Calculated properties

[hybrid DFT (HSE06)] (11-20)-oriented LuBiO2 surface (R-3m, rhombohedral), 6.8 Å thick film (remark: doubtful: it includes the strain energy of another functional's geometry): surface energy = 0.94 J/m²
[hybrid DFT (HSE06)] (110)-oriented Nb2VMo surface (Fm-3m, cubic), 4.5 Å thick film (remark: doubtful: it includes the strain energy of another functional's geometry): surface energy = 2.67 J/m²
[DFT (r2SCAN)] (100)-oriented Ni7Si3 surface (C2/m, monoclinic), 17.9 Å thick film: surface energy = 2.09 J/m²
[r²SCAN+D3(BJ)] FrKCl2 (R-3m), (11-20) surface, 7.0 Å film: surface energy = 0.28 J/m²
[hybrid DFT (HSE06)] (110)-oriented V4CrCo surface (P4/mmm, tetragonal), 8.2 Å thick film (remark: doubtful: it includes the strain energy of another functional's geometry): surface energy = 2.99 J/m²
[hybrid DFT (HSE06)] (001)-oriented TiCuB surface (Cmcm, orthorhombic), 4.5 Å thick film (remark: doubtful: it includes the strain energy of another functional's geometry): surface energy = 2.87 J/m²
[r²SCAN+SOC] (100)-oriented Ga3Al2P3Sb2 surface (Imm2, orthorhombic), 6.1 Å thick film (remark: doubtful: it includes the strain energy of another functional's geometry): surface energy = 0.78 J/m²
[PET-MAD-S 1.6 (machine-learned potential)] (11-20)-oriented Mg2Y3In surface (P-3m1, trigonal), 10.6 Å thick film: surface energy = 1.03 J/m²
[WC] (110)-oriented Co2Ni3 surface (I4/mmm, tetragonal), 6.9 Å thick film (remark: doubtful: it includes the strain energy of another functional's geometry): surface energy = 3.11 J/m²
[MACE-MPA-0 (machine-learned potential)] ZrRuFeSn (F-43m), (110) surface, 4.4 Å film: surface energy = 1.52 J/m²
[hybrid DFT (HSE06)] MnRhP (Pnma), (010) surface, 3.6 Å film (remark: doubtful: it includes the strain energy of another functional's geometry): surface energy = 1.68 J/m²
[EAM (force field)] (010)-oriented PtNi5Al6 surface (Cmmm, orthorhombic), 6.2 Å thick film: surface energy = 1.20 J/m²
[r²SCAN+SOC] (110)-oriented TiAgAl2 surface (P4mm, tetragonal), 10.5 Å thick film (remark: doubtful: it includes the strain energy of another functional's geometry): surface energy = 1.32 J/m²
[TM] (100)-oriented BiPO4 surface (Cmcm, orthorhombic), 10.5 Å thick film (remark: doubtful: it includes the strain energy of another functional's geometry): surface energy = 0.55 J/m²
[DFT (r2SCAN)] FeCo4Ni3 (R3m), (11-20) surface, 3.7 Å film: surface energy = 2.49 J/m²
[hybrid DFT (HSE06)] (110)-oriented Hf5Co4Zn surface (P4/mmm, tetragonal), 4.4 Å thick film (remark: doubtful: it includes the strain energy of another functional's geometry): surface energy = 2.19 J/m²